Simulation summary

r²SCAN+SOC run on La4Zn2Al (space group R-3m) (remark: doubtful: it includes the strain energy of another functional's geometry) finished: ΔHf = -0.24 eV/atom
r²SCAN run on Cs2Al2BiAsH2 (space group P3m1), 2 + 2 superlattice finished: ΔHf = -0.44 eV/atom